Calculated properties

tetragonal (P42/nmc) Hf0.5Zr0.5O2 with Gd on 12.5% of the cation sites and Nb on 12.5% of the cation sites, stress-free, one quasi-random Hf12Zr12Gd4Nb4O64 cell by PBEsol (remark: not checked against measurements) → mean optical permittivity 5.43
O-deficient, Mn-doped monoclinic ZrO2 (P21/c), 3.12% of cation sites holding Mn and 1.56% of O sites empty for charge neutrality, cell and ions relaxed to zero stress, single Zr31MnO63 SQS cell by r²SCAN+rVV10 (remark: not checked against measurements) → mean optical permittivity 4.86
Y- and Ta-codoped o-Hf0.5Zr0.5O2 (Pca2₁), Y at 6.25% and Ta at 6.25% of the cation sublattice, cell and ions relaxed to zero stress, single Hf14Zr14Y2Ta2O64 SQS cell by HSE06 (remark: not checked against measurements) → mean optical permittivity 4.55
tetragonal (P42/nmc) phase of ZrO2 with cation-site Gd on 6.25% of cation sites and anion-site F on 3.12% of anion sites, cell and ions relaxed to zero stress, single Zr30Gd2O62F2 SQS cell by r2SCAN (remark: not checked against measurements) → mean optical permittivity 4.95
tetragonal (P42/nmc) HfO2 with Gd on 6.25% of the cation sites and compensating vacancies on 1.56% of the O sites, clamped to the polar phase's (001) plane at -2% biaxial strain, in its own lowest orientation, one quasi-random Hf30Gd2O63 cell by r2SCAN (remark: not checked against measurements) → mean optical permittivity 4.72
Hf0.5Zr0.5O2, tetragonal, S.G. P42/nmc, epitaxially strained to the (111) plane of the polar phase at -3% biaxial strain, in its own lowest-energy orientation, single Hf16Zr16O64 SQS by r²SCAN+rVV10 (remark: not checked against measurements; the tetragonal cell is distorted, and is tetragonal only on average) → mean optical permittivity 4.70
tetragonal (P42/nmc) ZrO2 with Ti on 9.38% of the cation sites, stress-free, one quasi-random Zr29Ti3O64 cell by HSE06 (remark: not checked against measurements; the cell is held, and may deform if free) → mean optical permittivity 4.78
La- and Ta-codoped o-Hf0.5Zr0.5O2 (Pca2₁), La at 6.25% and Ta at 6.25% of the cation sublattice, cell and ions relaxed to zero stress, single Hf14Zr14La2Ta2O64 SQS cell by LDA (remark: not checked against measurements) → mean optical permittivity 5.38
phosphorus-doped monoclinic Hf0.5Zr0.5O2, S.G. P21/c, cation-site fractions 12.5% P and 3.12% compensating vacancies, cell and ions relaxed to zero stress, single Zr14Hf13P4O64 SQS cell by PBEsol (remark: not checked against measurements) → mean optical permittivity 4.84
non-centrosymmetric orthorhombic ZrO2 (Pca2_1) with a cation-site La fraction of 12.5%, a compensating O-site vacancy fraction of 3.12% and dopant clustering on adjacent sites, Zr28La4O62 supercell, cell shape and volume relaxed to zero stress by r2SCAN (remark: not checked against measurements; the polar phase is strongly distorted) → mean optical permittivity 4.91
polar orthorhombic Hf0.5Zr0.5O2 with Ce substituting for 3.12% of the cations, cell and ions relaxed to zero stress, single Zr16Hf15CeO64 SQS cell by LDA (remark: not checked against measurements) → mean optical permittivity 5.42
P21/c HfO2 co-doped with 12.5% Al on the cation sublattice and 6.25% F on the anion sublattice, cell and ions relaxed to zero stress, single Hf28Al4O60F4 SQS cell by LDA (remark: not checked against measurements) → mean optical permittivity 4.67
tetragonal (P42/nmc) Hf0.5Zr0.5O2 with Sn on 6.25% of the cation sites and uncompensated vacancies on 3.12% of the O sites, stress-free, one quasi-random Hf15Zr15Sn2O62 cell by r²SCAN+rVV10 (remark: not checked against measurements) → mean optical permittivity 5.08
t-phase Hf0.5Zr0.5O2 (P42/nmc) with 6.25% La (cation-site basis) and 1.56% compensating O vacancies (O-site basis), epitaxially strained to the (111) plane of the polar phase at -2% biaxial strain, in its own lowest-energy orientation, single Hf15Zr15La2O63 SQS by LDA (remark: not checked against measurements; the tetragonal cell is distorted, and is tetragonal only on average) → mean optical permittivity 5.27
polar orthorhombic (Pca21) HfO2 with Cd on 6.25% of the cation sites and compensating vacancies on 3.12% of the O sites, stress-free, one quasi-random Hf30Cd2O62 cell by HSE06 (remark: not checked against measurements) → mean optical permittivity 4.36
P42/nmc ZrO2 containing 3.12 cation% Si and non-compensating O vacancies on 1.56% of the O sublattice, cell and ions relaxed to zero stress, single Zr31SiO63 SQS cell by HSE06 (remark: not checked against measurements) → mean optical permittivity 4.87
O-deficient, Co-doped monoclinic ZrO2 (P21/c), 3.12% of cation sites holding Co and 1.56% of O sites empty for charge neutrality, cell and ions relaxed to zero stress, single Zr31CoO63 SQS cell by LDA (remark: not checked against measurements; the gap is narrow, which makes responses unsure) → mean optical permittivity 5.34
Gd/Nb co-doped tetragonal ZrO2 (P42/nmc) with 12.5% Gd and 12.5% Nb on the cation sites, cell and ions relaxed to zero stress, single Zr24Gd4Nb4O64 SQS cell by r²SCAN+rVV10 (remark: not checked against measurements) → mean optical permittivity 5.10
polar orthorhombic Hf0.5Zr0.5O2 with Si substituting for 3.12% of the cations, cell and ions relaxed to zero stress, single Zr16Hf15SiO64 SQS cell by r²SCAN+rVV10 (remark: not checked against measurements) → mean optical permittivity 4.87
t-phase ZrO2 (P42/nmc) with 6.25% Zn (cation-site basis) and 3.12% compensating O vacancies (O-site basis), cell and ions relaxed to zero stress, single Zr30Zn2O62 SQS cell by r2SCAN (remark: not checked against measurements) → mean optical permittivity 4.97
La- and W-codoped o-ZrO2 (Pca2₁), La at 6.25% and W at 3.12% of the cation sublattice, cell and ions relaxed to zero stress, single Zr29La2WO64 SQS cell by r2SCAN (remark: not checked against measurements) → mean optical permittivity 5.02
tetragonal (P42/nmc) HfO2 with Ga on 12.5% of the cation sites and Ta on 12.5% of the cation sites, stress-free, one quasi-random Hf24Ga4Ta4O64 cell by PBEsol (remark: not checked against measurements; the tetragonal cell is distorted, and is tetragonal only on average; the cell is held, and may deform if free) → mean optical permittivity 5.15
tetragonal (P42/nmc) HfO2 with La on 12.5% of the cation sites and compensating vacancies on 3.12% of the O sites, stress-free, one quasi-random Hf28La4O62 cell by LDA (remark: not checked against measurements; the tetragonal cell is distorted, and is tetragonal only on average; nearer to cubic than to tetragonal) → mean optical permittivity 5.13
Ce-substituted HfO2 with the tetragonal P42/nmc structure and an Ce cation fraction of 12.5%, epitaxially strained to the (111) plane of the polar phase at 0% biaxial strain, in its own lowest-energy orientation, single Hf28Ce4O64 SQS by r²SCAN+rVV10 (remark: not checked against measurements; the tetragonal cell is distorted, and is tetragonal only on average) → mean optical permittivity 5.07
scandium-doped HfO2 in the polar Pca2_1 phase, Sc on 12.5% of cation sites with compensating V_O on 3.12% of O sites, cell and ions relaxed to zero stress, single Hf28Sc4O62 SQS cell by PBEsol (remark: not checked against measurements) → mean optical permittivity 5.07
Si/Sn co-doped tetragonal HfO2 (P42/nmc) with 3.12% Si and 3.12% Sn on the cation sites, cell and ions relaxed to zero stress, single Hf30SiSnO64 SQS cell by HSE06 (remark: not checked against measurements; the tetragonal cell is distorted, and is tetragonal only on average) → mean optical permittivity 4.37
t-phase Hf0.5Zr0.5O2 (P42/nmc) with 3.12% Mg (cation-site basis) and 1.56% compensating O vacancies (O-site basis), epitaxially strained to the (111) plane of the polar phase at -1% biaxial strain, in its own lowest-energy orientation, single Zr16Hf15MgO63 SQS by LDA (remark: not checked against measurements; the tetragonal cell is distorted, and is tetragonal only on average) → mean optical permittivity 5.29
monoclinic (P21/c) ZrO2 with Ba on 6.25% of the cation sites and W on 6.25% of the cation sites, stress-free, one quasi-random Zr28Ba2W2O64 cell by HSE06 (remark: not checked against measurements) → mean optical permittivity 4.50
t-phase Hf0.5Zr0.5O2 (P42/nmc) with 3.12% Sr (cation-site basis) and 1.56% compensating O vacancies (O-site basis), epitaxially strained to the (111) plane of the polar phase at 0% biaxial strain, in its own lowest-energy orientation, single Zr16Hf15SrO63 SQS by r2SCAN (remark: not checked against measurements; the tetragonal cell is distorted, and is tetragonal only on average) → mean optical permittivity 4.83
Si-substituted Hf0.5Zr0.5O2 with the tetragonal P42/nmc structure and an Si cation fraction of 18.8%, cell and ions relaxed to zero stress, single Hf13Zr13Si6O64 SQS cell by r2SCAN (remark: not checked against measurements; the tetragonal cell is distorted, and is tetragonal only on average; the cell is held, and may deform if free) → mean optical permittivity 4.56
t-phase ZrO2 (P42/nmc) with 6.25% Al (cation-site basis) and 1.56% compensating O vacancies (O-site basis), epitaxially strained to the (111) plane of the polar phase at -3% biaxial strain, in its own lowest-energy orientation, single Zr30Al2O63 SQS by r2SCAN (remark: not checked against measurements; the tetragonal cell is distorted, and is tetragonal only on average) → mean optical permittivity 4.87
O-deficient, Zn-doped monoclinic ZrO2 (P21/c), 3.12% of cation sites holding Zn and 1.56% of O sites empty for charge neutrality, cell and ions relaxed to zero stress, single Zr31ZnO63 SQS cell by r²SCAN+rVV10 (remark: not checked against measurements) → mean optical permittivity 4.84